Calculated properties

HSE06 hybrid DFT predicts that a neutral vacant Pt site (13-fold site) in Pt8CaSrB2 [P-31m, No. 162] (relative to the pure elements, supercell of 36 atoms) (remark: doubtful: it includes the strain energy of another functional's geometry) has a formation energy of 1.99 eV.
HSE06 hybrid DFT gives a neutral vacant As site (site 3 of 3) in Ga6InP4As3 [Cm, No. 8] (relative to the pure elements, supercell of 42 atoms) (remark: doubtful: it includes the strain energy of another functional's geometry) a formation energy of 3.92 eV.
HSE06 hybrid DFT predicts that a neutral vacant Ge site in Al6PdGe2 [P31m, No. 157] (relative to the pure elements, supercell of 27 atoms) (remark: doubtful: it includes the strain energy of another functional's geometry) has a formation energy of 0.55 eV.
DFT-LDA gives neutral interstitial C in Ta4Zr3C7 [P1, No. 1] (relative to the pure elements, supercell of 42 atoms) (remark: doubtful: it includes the strain energy of another functional's geometry) a formation energy of 3.29 eV.